Calculations on the (11-20) surface of CaY2Te3 [P-3m1] (10.9 Å film) with vdW-DF2 yield an electronic DOS in a window of about ±0.2 eV centered on the Fermi energy of 0.754 states/eV per atom.